Computed values

| Formula | Space group | Method | Remark | Result |
|---|---|---|---|---|
| amorphous Hf0.8In0.2O1.9 on GaN | - | r2SCAN | a learned potential made the glass | dielectric film density 8.59 g/cm^3; high-frequency dielectric constant of the insulator 4.12 |
| Ni2As | Cmc2_1 | r2SCAN | - | G-modulus 57 GPa; elastic modulus 154 GPa |
| Nb (110)–tetragonal zirconia-type ZrO2 (101) interface | - | r2SCAN+rVV10 | this method failed a lab check: a work of adhesion's change between two substrates | interfacial work of separation 2.12 J m-2; work of adhesion (limited to the metal's work of cohesion) 2.12 J m-2; contact angle 98.3 ° |
| hexagonal Tc (10-10) grown on cubic TaN (100) | - | r2SCAN+rVV10 | - | interfacial work of separation 3.70 J m-2; smallest cross-interface atomic separation 2.14 Å; contact potential difference Φ(Tc) − Φ(TaN) 1.57 eV |